Simulation summary

HCOOH* dissociation to HCOO* + H* on PF₃/Mo(110) with 3.6 PF₃ species/nm² (supercell area of 1.12 nm²) was studied in optB88-vdW//rev-vdW-DF2 (remark: not checked against measurements), where its reaction energy (each species adsorbed separately) equals -1.05 eV.
the reaction Al(CH3)F* → AlF* + CH3* on Rh(100) was studied in RPBE//rev-vdW-DF2 (remark: this method puts whole depositions too far uphill), where its reaction energy (each species adsorbed separately) equals -0.67 eV.
the dissociation of adsorbed SiHCH₃ to adsorbed CH₃ and SiH on Si-terminated HfSi(210) (lattice constants b < c < a) was studied in RPBE//rev-vdW-DF2 (remark: not checked against measurements), where its reaction energy (each species adsorbed separately) equals 1.13 eV.
Within RPBE//rev-vdW-DF2, SiCl₂CH₃(ads) → CH₃(ads) + SiCl₂(ads) on ScSi(010) (Sc/Si termination, cell axes c < a < b) (remark: not checked against measurements) is found to have a reaction energy (each species adsorbed separately) of 0.36 eV.